First-principles data

When the W-La pair (WHf–LaHf) in m-HfO₂ (charge -2, spin 3/2, about C1 symmetry, nucleus: Hf with 7 O at 2.01 to 2.25 Å, 3.87 Å from the atom with the most spin) is calculated with r2SCAN on HSE06 geometries (remark: hardly checked against measurements for such a metal; the isotropic part lacks core polarization), the A_iso(¹⁷⁷Hf) is 4.55 MHz and the dipolar ¹⁷⁷Hf hyperfine coupling constant T (A∥ = a_iso + 2T) is -0.36 MHz.